Relaxed structures from a DFT study of a neutral Sn atom on C's site in clean diamond(001)-2×1

They can include metastable forms and reference structures, such as a clean host or a free molecule. Learned potentials proposed many of the starting structures, and made any amorphous part.

A slab (C223H16Sn), relaxed in r2SCAN+rVV10 with the first 48 atoms held:
240
Lattice="10.0618 0 0 0 10.0618 0 0 0 25" pbc="T T F"
H 1.184 0 6
H 3.847 0 6
H 6.215 0 6
H 8.878 0 6
H 1.184 2.515 6
H 3.847 2.515 6
H 6.215 2.515 6
H 8.878 2.515 6
H 1.184 5.031 6
H 3.847 5.031 6
H 6.215 5.031 6
H 8.878 5.031 6
H 1.184 7.546 6
H 3.847 7.546 6
H 6.215 7.546 6
H 8.878 7.546 6
C 0.8 0 7.01
C 4.231 0 7.01
C 5.831 0 7.01
C 9.262 0 7.01
C 0.8 2.515 7.01
C 4.231 2.515 7.01
C 5.831 2.515 7.01
C 9.262 2.515 7.01
C 0.8 5.031 7.01
C 4.231 5.031 7.01
C 5.831 5.031 7.01
C 9.262 5.031 7.01
C 0.8 7.546 7.01
C 4.231 7.546 7.01
C 5.831 7.546 7.01
C 9.262 7.546 7.01
C 1.258 1.258 7.785
C 3.773 1.258 7.785
C 6.289 1.258 7.785
C 8.804 1.258 7.785
C 1.258 3.773 7.785
C 3.773 3.773 7.785
C 6.289 3.773 7.785
C 8.804 3.773 7.785
C 1.258 6.289 7.785
C 3.773 6.289 7.785
C 6.289 6.289 7.785
C 8.804 6.289 7.785
C 1.258 8.804 7.785
C 3.773 8.804 7.785
C 6.289 8.804 7.785
C 8.804 8.804 7.785
C 2.516 1.258 8.624
C 7.546 1.258 8.624
C 2.516 3.773 8.624
C 7.546 3.773 8.624
C 2.516 6.289 8.624
C 7.546 6.289 8.624
C 2.516 8.804 8.624
C 7.546 8.804 8.624
C 0 1.258 8.781
C 5.031 1.258 8.781
C 0 3.773 8.781
C 5.031 3.773 8.781
C 0 6.289 8.781
C 5.031 6.289 8.781
C 0 8.804 8.782
C 5.031 8.804 8.781
C 2.516 0 9.547
C 7.546 0 9.546
C 2.516 2.516 9.547
C 7.546 2.516 9.547
C 2.516 5.031 9.547
C 7.546 5.031 9.547
C 2.516 7.546 9.547
C 7.546 7.546 9.547
C 0 0 9.633
C 5.031 0 9.633
C 0 2.516 9.633
C 5.031 2.516 9.633
C 0 5.031 9.633
C 5.031 5.031 9.633
C 0 7.546 9.633
C 5.031 7.546 9.633
C 1.27 0 10.48
C 3.763 0 10.481
C 6.299 0 10.481
C 8.792 0 10.48
C 1.27 2.516 10.48
C 3.763 2.516 10.481
C 6.299 2.516 10.481
C 8.792 2.516 10.48
C 1.27 5.031 10.48
C 3.763 5.031 10.481
C 6.299 5.031 10.481
C 8.792 5.031 10.48
C 1.27 7.546 10.48
C 3.763 7.546 10.481
C 6.299 7.546 10.481
C 8.792 7.546 10.48
C 1.271 1.258 11.369
C 3.762 1.258 11.371
C 6.3 1.258 11.371
C 8.79 1.258 11.369
C 1.272 3.773 11.37
C 3.762 3.773 11.371
C 6.3 3.773 11.371
C 8.791 3.773 11.369
C 1.271 6.288 11.369
C 3.762 6.288 11.371
C 6.3 6.288 11.371
C 8.79 6.288 11.369
C 1.272 8.804 11.369
C 3.762 8.804 11.37
C 6.3 8.804 11.37
C 8.79 8.804 11.368
C 0 1.257 12.256
C 2.518 1.259 12.261
C 5.031 1.259 12.263
C 7.544 1.259 12.26
C 0 3.773 12.256
C 2.518 3.773 12.261
C 5.031 3.773 12.263
C 7.545 3.773 12.26
C 0 6.289 12.256
C 2.518 6.288 12.261
C 5.031 6.288 12.263
C 7.544 6.288 12.26
C 2.519 8.804 12.261
C 5.031 8.804 12.262
C 7.543 8.804 12.261
C 10.06 8.804 12.254
C 2.518 0.002 13.143
C 7.543 0.001 13.143
C 2.518 2.516 13.145
C 7.544 2.517 13.143
C 2.518 5.03 13.145
C 7.544 5.03 13.143
C 2.518 7.544 13.143
C 7.543 7.545 13.143
C 10.061 7.548 13.148
C 10.061 10.06 13.148
C 5.031 0.001 13.158
C 0.001 2.515 13.15
C 5.031 2.517 13.161
C 0.001 5.031 13.15
C 5.031 5.03 13.161
C 5.031 7.545 13.158
C 3.757 0.003 14.044
C 6.305 0.003 14.044
C 1.279 2.514 14.034
C 3.756 2.518 14.049
C 6.307 2.518 14.046
C 8.785 2.515 14.032
C 1.279 5.032 14.034
C 3.756 5.029 14.049
C 6.307 5.028 14.046
C 8.785 5.032 14.032
C 1.276 7.549 14.03
C 3.756 7.543 14.044
C 6.305 7.543 14.044
C 8.783 7.548 14.032
C 1.276 10.06 14.03
C 8.783 10.061 14.032
C 1.276 1.25 14.915
C 3.755 1.265 14.941
C 6.308 1.266 14.939
C 8.784 1.255 14.918
C 1.282 3.773 14.923
C 3.752 3.773 14.946
C 6.309 3.773 14.941
C 8.787 3.773 14.917
C 1.276 6.296 14.915
C 3.755 6.281 14.941
C 6.308 6.281 14.939
C 8.784 6.292 14.918
C 1.277 8.804 14.92
C 3.75 8.804 14.927
C 6.307 8.804 14.929
C 8.781 8.804 14.921
C 0 1.254 15.733
C 0.002 3.773 15.733
C 0 6.292 15.733
C 5.024 8.804 15.742
C 10.06 8.804 15.736
C 5.038 1.276 15.777
C 5.037 3.773 15.784
C 5.038 6.271 15.776
C 2.501 1.249 15.884
C 7.553 1.256 15.89
C 2.515 3.773 15.903
C 7.557 3.773 15.888
C 2.502 6.297 15.884
C 7.553 6.291 15.889
C 2.511 8.804 15.894
C 7.546 8.804 15.896
C 5.039 0.002 16.581
C 0.002 2.513 16.566
C 0.002 5.033 16.566
C 5.039 7.545 16.581
C 10.06 7.548 16.572
C 10.06 10.061 16.572
C 5.008 2.57 16.654
C 5.009 4.977 16.653
C 7.548 0 16.838
C 2.503 2.489 16.826
C 7.566 2.508 16.816
C 7.566 5.039 16.816
C 2.504 5.057 16.827
C 7.548 7.546 16.838
C 2.511 7.552 16.837
C 2.511 10.056 16.837
C 6.2 0.006 17.636
C 8.894 0 17.637
C 3.806 2.437 17.627
C 1.162 2.509 17.624
C 8.903 2.513 17.625
C 1.162 5.037 17.625
C 8.903 5.033 17.625
C 3.807 5.109 17.627
C 1.163 7.549 17.637
C 6.2 7.541 17.636
C 8.894 7.547 17.637
C 3.86 7.562 17.647
C 3.859 10.046 17.647
C 1.162 10.059 17.636
C 6.264 2.534 17.679
C 6.264 5.013 17.677
C 4.346 1.249 18.243
C 4.347 6.298 18.244
C 0.687 1.257 18.314
C 9.375 1.258 18.309
C 0.69 3.773 18.3
C 9.37 3.773 18.308
C 0.687 6.289 18.314
C 9.375 6.289 18.309
C 0.684 8.804 18.317
C 4.348 8.804 18.329
C 5.726 8.804 18.31
C 9.372 8.804 18.315
C 5.752 1.261 18.353
C 5.967 3.773 18.365
C 5.751 6.285 18.353
Sn 3.97 3.773 19.496

A slab (C223H16Sn), relaxed in r2SCAN+rVV10 with the first 48 atoms held:
240
Lattice="10.0618 0 0 0 10.0618 0 0 0 25" pbc="T T F"
H 1.184 0 6
H 3.847 0 6
H 6.215 0 6
H 8.878 0 6
H 1.184 2.515 6
H 3.847 2.515 6
H 6.215 2.515 6
H 8.878 2.515 6
H 1.184 5.031 6
H 3.847 5.031 6
H 6.215 5.031 6
H 8.878 5.031 6
H 1.184 7.546 6
H 3.847 7.546 6
H 6.215 7.546 6
H 8.878 7.546 6
C 0.8 0 7.01
C 4.231 0 7.01
C 5.831 0 7.01
C 9.262 0 7.01
C 0.8 2.515 7.01
C 4.231 2.515 7.01
C 5.831 2.515 7.01
C 9.262 2.515 7.01
C 0.8 5.031 7.01
C 4.231 5.031 7.01
C 5.831 5.031 7.01
C 9.262 5.031 7.01
C 0.8 7.546 7.01
C 4.231 7.546 7.01
C 5.831 7.546 7.01
C 9.262 7.546 7.01
C 1.258 1.258 7.785
C 3.773 1.258 7.785
C 6.289 1.258 7.785
C 8.804 1.258 7.785
C 1.258 3.773 7.785
C 3.773 3.773 7.785
C 6.289 3.773 7.785
C 8.804 3.773 7.785
C 1.258 6.289 7.785
C 3.773 6.289 7.785
C 6.289 6.289 7.785
C 8.804 6.289 7.785
C 1.258 8.804 7.785
C 3.773 8.804 7.785
C 6.289 8.804 7.785
C 8.804 8.804 7.785
C 2.516 1.258 8.624
C 7.546 1.258 8.624
C 2.516 3.773 8.624
C 7.546 3.773 8.624
C 2.516 6.289 8.624
C 7.546 6.289 8.624
C 2.516 8.804 8.624
C 7.546 8.804 8.624
C 0 1.258 8.781
C 5.031 1.258 8.781
C 0 3.773 8.781
C 5.031 3.773 8.781
C 0 6.289 8.781
C 5.031 6.289 8.781
C 0 8.804 8.781
C 5.031 8.804 8.781
C 2.516 0 9.547
C 7.546 0 9.547
C 2.516 2.515 9.547
C 7.546 2.515 9.547
C 2.516 5.031 9.547
C 7.546 5.031 9.547
C 2.516 7.546 9.547
C 7.546 7.546 9.547
C 0 0 9.633
C 5.031 0 9.633
C 0 2.515 9.633
C 5.031 2.515 9.633
C 0 5.031 9.633
C 5.031 5.031 9.633
C 0 7.547 9.633
C 5.031 7.546 9.633
C 1.27 0 10.48
C 3.763 0 10.481
C 6.299 0 10.481
C 8.792 0 10.48
C 1.27 2.515 10.48
C 3.763 2.515 10.481
C 6.299 2.515 10.481
C 8.792 2.515 10.48
C 1.27 5.031 10.48
C 3.763 5.031 10.481
C 6.299 5.031 10.481
C 8.792 5.031 10.48
C 1.27 7.547 10.48
C 3.763 7.546 10.481
C 6.299 7.546 10.481
C 8.792 7.547 10.48
C 1.271 1.257 11.369
C 3.762 1.258 11.371
C 6.3 1.258 11.371
C 8.79 1.257 11.369
C 1.271 3.773 11.369
C 3.762 3.773 11.37
C 6.3 3.773 11.37
C 8.791 3.773 11.369
C 1.271 6.289 11.369
C 3.762 6.289 11.371
C 6.3 6.289 11.371
C 8.79 6.289 11.369
C 1.271 8.804 11.369
C 3.762 8.804 11.371
C 6.3 8.804 11.371
C 8.79 8.804 11.369
C 0 1.257 12.256
C 2.518 1.258 12.261
C 5.031 1.258 12.262
C 7.544 1.257 12.261
C 0 3.773 12.256
C 2.518 3.773 12.26
C 5.031 3.773 12.261
C 7.545 3.773 12.26
C 0 6.29 12.256
C 2.518 6.289 12.261
C 5.031 6.289 12.262
C 7.544 6.289 12.261
C -0.001 8.804 12.255
C 2.519 8.804 12.261
C 5.031 8.804 12.262
C 7.543 8.804 12.262
C 2.518 0 13.144
C 7.542 0 13.145
C 0.001 2.514 13.15
C 2.518 2.515 13.143
C 7.545 2.515 13.143
C 0.001 5.032 13.15
C 2.518 5.031 13.143
C 7.545 5.031 13.143
C 2.518 7.546 13.144
C 7.542 7.546 13.145
C 10.061 7.549 13.149
C 10.061 10.06 13.149
C 5.031 0 13.159
C 5.032 2.516 13.158
C 5.032 5.031 13.158
C 5.031 7.546 13.159
C 3.757 0.002 14.045
C 6.303 0.001 14.047
C 1.278 2.514 14.033
C 3.757 2.517 14.044
C 6.307 2.517 14.043
C 8.786 2.514 14.032
C 1.278 5.032 14.033
C 3.757 5.029 14.044
C 6.307 5.03 14.043
C 8.786 5.032 14.032
C 1.276 7.549 14.032
C 3.757 7.544 14.046
C 6.303 7.545 14.047
C 8.783 7.548 14.034
C 1.276 10.059 14.032
C 8.783 10.06 14.034
C 1.275 1.252 14.916
C 3.757 1.263 14.938
C 6.306 1.263 14.939
C 8.785 1.254 14.919
C 1.281 3.773 14.919
C 3.758 3.773 14.936
C 6.311 3.773 14.932
C 8.788 3.773 14.917
C 1.275 6.294 14.916
C 3.757 6.283 14.938
C 6.306 6.284 14.939
C 8.785 6.292 14.919
C 1.275 8.804 14.923
C 3.751 8.804 14.935
C 6.303 8.804 14.938
C 8.78 8.804 14.924
C 0 1.255 15.738
C 0.004 3.773 15.736
C 0 6.291 15.738
C 10.058 8.804 15.741
C 5.034 1.276 15.776
C 5.04 3.773 15.766
C 5.034 6.271 15.776
C 5.021 8.804 15.763
C 2.505 1.25 15.88
C 7.552 1.256 15.888
C 2.515 3.773 15.887
C 7.558 3.773 15.882
C 2.505 6.296 15.88
C 7.552 6.29 15.888
C 2.511 8.804 15.896
C 7.543 8.804 15.899
C 5.024 0.013 16.602
C 10.059 -0.001 16.577
C 0.005 2.515 16.572
C 5.037 2.576 16.645
C 0.004 5.032 16.572
C 5.036 4.971 16.645
C 5.024 7.534 16.601
C 10.059 7.547 16.577
C 7.545 0 16.837
C 2.511 2.503 16.815
C 7.563 2.508 16.811
C 2.511 5.043 16.816
C 7.563 5.038 16.811
C 2.506 7.548 16.837
C 7.545 7.546 16.837
C 2.506 10.06 16.837
C 6.2 0.007 17.649
C 8.891 0.001 17.637
C 3.836 2.438 17.566
C 1.171 2.513 17.628
C 8.899 2.516 17.622
C 1.171 5.034 17.628
C 8.899 5.031 17.622
C 3.836 5.106 17.569
C 1.162 7.548 17.635
C 6.2 7.54 17.649
C 8.891 7.545 17.637
C 1.162 10.061 17.635
C 6.249 2.545 17.652
C 6.249 5.001 17.652
C 3.839 7.55 17.662
C 3.838 10.058 17.663
C 0.7 1.259 18.318
C 4.309 1.285 18.288
C 5.758 1.278 18.324
C 9.364 1.261 18.315
C 0.708 3.773 18.317
C 9.361 3.773 18.309
C 0.7 6.288 18.318
C 4.31 6.262 18.288
C 5.757 6.269 18.323
C 9.364 6.285 18.315
C 0.695 8.804 18.321
C 4.319 8.804 18.34
C 5.719 8.804 18.323
C 9.359 8.804 18.321
C 6.111 3.773 18.487
Sn 4.168 3.775 19.607

A slab (C223H16Sn), relaxed in r2SCAN+rVV10 with the first 48 atoms held:
240
Lattice="10.0618 0 0 0 10.0618 0 0 0 25" pbc="T T F"
H 1.184 0 6
H 3.847 0 6
H 6.215 0 6
H 8.878 0 6
H 1.184 2.515 6
H 3.847 2.515 6
H 6.215 2.515 6
H 8.878 2.515 6
H 1.184 5.031 6
H 3.847 5.031 6
H 6.215 5.031 6
H 8.878 5.031 6
H 1.184 7.546 6
H 3.847 7.546 6
H 6.215 7.546 6
H 8.878 7.546 6
C 0.8 0 7.01
C 4.231 0 7.01
C 5.831 0 7.01
C 9.262 0 7.01
C 0.8 2.515 7.01
C 4.231 2.515 7.01
C 5.831 2.515 7.01
C 9.262 2.515 7.01
C 0.8 5.031 7.01
C 4.231 5.031 7.01
C 5.831 5.031 7.01
C 9.262 5.031 7.01
C 0.8 7.546 7.01
C 4.231 7.546 7.01
C 5.831 7.546 7.01
C 9.262 7.546 7.01
C 1.258 1.258 7.785
C 3.773 1.258 7.785
C 6.289 1.258 7.785
C 8.804 1.258 7.785
C 1.258 3.773 7.785
C 3.773 3.773 7.785
C 6.289 3.773 7.785
C 8.804 3.773 7.785
C 1.258 6.289 7.785
C 3.773 6.289 7.785
C 6.289 6.289 7.785
C 8.804 6.289 7.785
C 1.258 8.804 7.785
C 3.773 8.804 7.785
C 6.289 8.804 7.785
C 8.804 8.804 7.785
C 2.516 1.258 8.624
C 7.546 1.258 8.624
C 2.516 3.773 8.624
C 7.546 3.773 8.624
C 2.516 6.289 8.624
C 7.546 6.289 8.624
C 2.516 8.804 8.624
C 7.546 8.804 8.624
C 0 1.258 8.781
C 5.031 1.258 8.781
C 0 3.773 8.781
C 5.031 3.773 8.781
C 0 6.289 8.781
C 5.031 6.289 8.781
C 0 8.804 8.781
C 5.031 8.804 8.781
C 2.516 0 9.547
C 7.546 0 9.547
C 2.516 2.515 9.546
C 7.546 2.515 9.547
C 2.516 5.031 9.547
C 7.546 5.031 9.547
C 2.516 7.546 9.547
C 7.546 7.546 9.547
C 0 0 9.633
C 5.031 0 9.633
C 0 2.515 9.632
C 5.031 2.515 9.633
C 0 5.031 9.633
C 5.031 5.031 9.633
C 0 7.546 9.633
C 5.031 7.546 9.633
C 1.269 0 10.48
C 3.763 0 10.481
C 6.299 0 10.482
C 8.792 0 10.481
C 1.269 2.515 10.48
C 3.763 2.515 10.48
C 6.3 2.515 10.481
C 8.792 2.515 10.48
C 1.269 5.031 10.48
C 3.763 5.031 10.481
C 6.299 5.031 10.482
C 8.792 5.031 10.481
C 1.269 7.546 10.481
C 3.763 7.546 10.481
C 6.3 7.546 10.482
C 8.792 7.546 10.481
C 1.27 1.257 11.368
C 3.762 1.257 11.369
C 6.301 1.258 11.371
C 8.791 1.258 11.369
C 1.27 3.774 11.368
C 3.762 3.773 11.369
C 6.301 3.773 11.371
C 8.791 3.773 11.369
C 1.271 6.289 11.37
C 3.762 6.289 11.371
C 6.301 6.289 11.371
C 8.79 6.289 11.37
C 1.271 8.804 11.37
C 3.762 8.804 11.371
C 6.301 8.804 11.371
C 8.79 8.803 11.37
C -0.001 1.257 12.257
C 2.517 1.257 12.258
C 5.032 1.258 12.261
C 7.545 1.258 12.261
C -0.001 3.774 12.257
C 2.517 3.774 12.258
C 5.032 3.773 12.261
C 7.545 3.773 12.261
C -0.001 6.29 12.258
C 2.517 6.289 12.26
C 5.032 6.289 12.262
C 7.545 6.289 12.262
C -0.001 8.803 12.258
C 2.517 8.804 12.26
C 5.032 8.804 12.262
C 7.545 8.804 12.262
C 2.518 0 13.14
C 7.545 0.002 13.145
C 2.517 2.515 13.138
C 7.545 2.515 13.145
C 10.061 2.515 13.15
C 2.518 5.031 13.14
C 7.545 5.029 13.145
C 2.518 7.546 13.145
C 7.545 7.546 13.146
C 5.031 0 13.158
C 5.031 2.515 13.157
C 5.031 5.031 13.158
C 10.06 5.033 13.151
C 0.001 7.546 13.156
C 5.031 7.546 13.16
C 10.06 10.059 13.151
C 3.755 0.001 14.04
C 6.306 0.002 14.046
C 8.783 0 14.038
C 1.279 2.515 14.029
C 3.753 2.515 14.039
C 6.306 2.515 14.047
C 8.784 2.515 14.037
C 1.277 5.035 14.03
C 3.755 5.029 14.04
C 6.306 5.029 14.046
C 8.783 5.031 14.038
C 1.283 7.546 14.042
C 3.754 7.546 14.044
C 6.307 7.546 14.046
C 8.785 7.546 14.039
C 1.277 10.058 14.03
C 1.275 1.249 14.906
C 3.753 1.259 14.926
C 6.309 1.262 14.938
C 8.782 1.26 14.926
C 1.275 3.782 14.906
C 3.753 3.772 14.926
C 6.309 3.769 14.938
C 8.782 3.771 14.926
C 1.283 6.287 14.929
C 3.754 6.285 14.933
C 6.308 6.284 14.935
C 8.785 6.288 14.926
C 1.283 8.806 14.929
C 3.754 8.808 14.933
C 6.308 8.808 14.935
C 8.785 8.805 14.926
C 0.006 1.257 15.735
C 0.006 3.774 15.735
C 0.003 6.288 15.743
C 0.003 8.805 15.743
C 5.012 1.272 15.775
C 5.012 3.759 15.775
C 5.027 6.279 15.755
C 5.027 8.813 15.755
C 2.519 1.262 15.885
C 7.547 1.262 15.905
C 2.519 3.769 15.885
C 7.547 3.769 15.905
C 2.524 6.284 15.907
C 7.553 6.286 15.897
C 2.524 8.809 15.907
C 7.553 8.807 15.897
C 0.009 0.002 16.577
C 5.022 0.017 16.609
C 0.009 2.515 16.559
C 5.067 2.515 16.578
C 0.009 5.029 16.577
C 5.022 5.014 16.609
C 0.006 7.546 16.579
C 5.032 7.546 16.574
C 2.477 2.515 16.706
C 7.55 0.005 16.837
C 7.55 5.026 16.837
C 2.524 7.546 16.849
C 7.555 7.546 16.836
C 2.527 0.011 16.858
C 7.547 2.515 16.858
C 2.527 5.02 16.858
C 1.177 0.002 17.639
C 6.201 0.014 17.62
C 8.904 0.006 17.646
C 1.209 2.515 17.622
C 8.909 2.515 17.647
C 1.177 5.029 17.639
C 6.201 5.017 17.62
C 8.904 5.025 17.646
C 1.173 7.546 17.643
C 3.875 7.546 17.648
C 6.208 7.546 17.622
C 8.902 7.546 17.642
C 6.164 2.515 17.713
C 3.885 5.034 17.681
C 3.885 10.059 17.681
C 0.722 1.263 18.323
C 9.399 1.265 18.313
C 0.722 3.768 18.322
C 9.399 3.766 18.313
C 0.696 6.287 18.32
C 4.362 6.302 18.32
C 5.741 6.291 18.299
C 9.383 6.286 18.319
C 0.696 8.806 18.32
C 4.362 8.791 18.32
C 5.741 8.802 18.299
C 9.383 8.807 18.319
C 5.748 1.235 18.384
C 5.748 3.796 18.384
C 4.376 1.13 18.596
C 4.376 3.9 18.596
Sn 3.266 2.515 19.872

A slab (C223H16Sn), relaxed in r2SCAN+rVV10 with the first 48 atoms held:
240
Lattice="10.0618 0 0 0 10.0618 0 0 0 25" pbc="T T F"
H 1.184 0 6
H 3.847 0 6
H 6.215 0 6
H 8.878 0 6
H 1.184 2.515 6
H 3.847 2.515 6
H 6.215 2.515 6
H 8.878 2.515 6
H 1.184 5.031 6
H 3.847 5.031 6
H 6.215 5.031 6
H 8.878 5.031 6
H 1.184 7.546 6
H 3.847 7.546 6
H 6.215 7.546 6
H 8.878 7.546 6
C 0.8 0 7.01
C 4.231 0 7.01
C 5.831 0 7.01
C 9.262 0 7.01
C 0.8 2.515 7.01
C 4.231 2.515 7.01
C 5.831 2.515 7.01
C 9.262 2.515 7.01
C 0.8 5.031 7.01
C 4.231 5.031 7.01
C 5.831 5.031 7.01
C 9.262 5.031 7.01
C 0.8 7.546 7.01
C 4.231 7.546 7.01
C 5.831 7.546 7.01
C 9.262 7.546 7.01
C 1.258 1.258 7.785
C 3.773 1.258 7.785
C 6.289 1.258 7.785
C 8.804 1.258 7.785
C 1.258 3.773 7.785
C 3.773 3.773 7.785
C 6.289 3.773 7.785
C 8.804 3.773 7.785
C 1.258 6.289 7.785
C 3.773 6.289 7.785
C 6.289 6.289 7.785
C 8.804 6.289 7.785
C 1.258 8.804 7.785
C 3.773 8.804 7.785
C 6.289 8.804 7.785
C 8.804 8.804 7.785
C 2.516 1.258 8.624
C 7.546 1.258 8.624
C 2.516 3.773 8.624
C 7.546 3.773 8.624
C 2.516 6.289 8.624
C 7.546 6.289 8.624
C 2.516 8.804 8.624
C 7.546 8.804 8.624
C 0 1.258 8.781
C 5.031 1.258 8.781
C 0 3.773 8.781
C 5.031 3.773 8.781
C 0 6.289 8.781
C 5.031 6.289 8.781
C 0 8.804 8.781
C 5.031 8.804 8.781
C 2.516 0 9.547
C 7.546 0 9.547
C 2.516 2.515 9.546
C 7.546 2.515 9.547
C 2.516 5.031 9.547
C 7.546 5.031 9.547
C 2.516 7.546 9.547
C 7.546 7.546 9.547
C 0 0 9.633
C 5.031 0 9.633
C 0 2.515 9.632
C 5.031 2.515 9.633
C 0 5.031 9.633
C 5.031 5.031 9.633
C 0 7.546 9.633
C 5.031 7.546 9.633
C 1.269 0 10.48
C 3.763 0 10.481
C 6.299 0 10.481
C 8.793 0 10.481
C 1.269 2.515 10.48
C 3.763 2.515 10.481
C 6.299 2.515 10.481
C 8.793 2.515 10.48
C 1.269 5.031 10.48
C 3.763 5.031 10.481
C 6.299 5.031 10.481
C 8.793 5.031 10.481
C 1.269 7.546 10.481
C 3.763 7.546 10.481
C 6.299 7.546 10.481
C 8.792 7.546 10.48
C 1.271 1.258 11.369
C 3.761 1.258 11.37
C 6.301 1.258 11.371
C 8.791 1.258 11.369
C 1.271 3.773 11.369
C 3.762 3.773 11.37
C 6.301 3.773 11.371
C 8.791 3.773 11.369
C 1.271 6.289 11.37
C 3.762 6.289 11.371
C 6.301 6.289 11.371
C 8.791 6.29 11.37
C 1.271 8.804 11.37
C 3.762 8.804 11.371
C 6.301 8.804 11.371
C 8.791 8.803 11.37
C -0.001 1.257 12.256
C 2.516 1.258 12.259
C 5.031 1.258 12.261
C 7.545 1.258 12.261
C -0.001 3.774 12.257
C 2.516 3.773 12.259
C 5.031 3.773 12.261
C 7.545 3.773 12.261
C 0 6.29 12.258
C 2.517 6.289 12.261
C 5.031 6.289 12.262
C 7.545 6.289 12.261
C 0 8.803 12.258
C 2.517 8.804 12.261
C 5.031 8.804 12.262
C 7.545 8.804 12.261
C 2.517 0 13.142
C 7.545 0.001 13.143
C 2.517 2.515 13.141
C 7.545 2.515 13.144
C 2.517 5.031 13.142
C 7.545 5.03 13.143
C 2.518 7.546 13.145
C 7.546 7.546 13.145
C 5.031 0.001 13.158
C 5.031 2.515 13.158
C 10.061 2.515 13.15
C 5.031 5.03 13.158
C 10.06 5.034 13.15
C 0.002 7.546 13.155
C 5.031 7.546 13.159
C 10.06 10.059 13.15
C 3.755 0.003 14.043
C 6.308 0.001 14.043
C 8.784 0 14.037
C 1.277 2.515 14.031
C 3.754 2.515 14.042
C 6.307 2.515 14.044
C 8.784 2.515 14.037
C 1.276 5.035 14.031
C 3.755 5.028 14.043
C 6.308 5.03 14.043
C 8.784 5.031 14.037
C 1.282 7.546 14.043
C 3.754 7.546 14.044
C 6.307 7.546 14.044
C 8.786 7.546 14.038
C 1.276 10.058 14.031
C 1.272 1.247 14.908
C 3.753 1.262 14.933
C 6.309 1.259 14.934
C 8.781 1.258 14.925
C 1.272 3.784 14.908
C 3.753 3.769 14.933
C 6.309 3.772 14.934
C 8.781 3.773 14.925
C 1.282 6.287 14.931
C 3.755 6.285 14.932
C 6.309 6.285 14.932
C 8.786 6.288 14.926
C 1.282 8.806 14.931
C 3.755 8.808 14.932
C 6.309 8.807 14.932
C 8.786 8.805 14.926
C 0.001 1.255 15.738
C 0.001 3.775 15.738
C 0.003 6.288 15.746
C 0.003 8.805 15.746
C 5.022 1.269 15.773
C 5.022 3.762 15.773
C 5.029 6.281 15.753
C 5.029 8.812 15.753
C 2.514 1.26 15.887
C 7.548 1.26 15.9
C 2.514 3.771 15.887
C 7.548 3.771 15.9
C 2.523 6.284 15.906
C 7.552 6.287 15.893
C 2.523 8.809 15.906
C 7.553 8.806 15.893
C 0.005 0.002 16.585
C 5.026 0.015 16.604
C 5.101 2.515 16.579
C 10.056 2.515 16.563
C 0.006 5.029 16.585
C 5.025 5.016 16.604
C 0.005 7.546 16.581
C 5.033 7.547 16.574
C 2.409 2.515 16.702
C 7.55 0.003 16.831
C 7.55 5.028 16.831
C 2.523 7.546 16.846
C 7.554 7.546 16.831
C 2.527 0.011 16.857
C 7.552 2.515 16.854
C 2.527 5.02 16.857
C 1.178 0.003 17.643
C 6.204 0.012 17.617
C 8.896 0.004 17.645
C 1.18 2.515 17.609
C 8.901 2.515 17.637
C 1.178 5.028 17.643
C 6.204 5.019 17.617
C 8.896 5.027 17.645
C 1.173 7.546 17.639
C 3.875 7.546 17.646
C 6.209 7.546 17.621
C 8.899 7.546 17.635
C 6.197 2.515 17.705
C 3.887 5.032 17.672
C 3.887 10.061 17.672
C 0.722 1.265 18.327
C 9.374 1.264 18.32
C 0.721 3.766 18.326
C 9.375 3.767 18.32
C 0.704 6.288 18.326
C 4.36 6.3 18.319
C 5.743 6.29 18.301
C 9.369 6.288 18.324
C 0.704 8.805 18.326
C 4.36 8.793 18.319
C 5.743 8.802 18.301
C 9.37 8.805 18.323
C 5.759 1.24 18.367
C 5.759 3.79 18.368
C 4.375 1.144 18.566
C 4.375 3.887 18.567
Sn 3.255 2.515 19.844
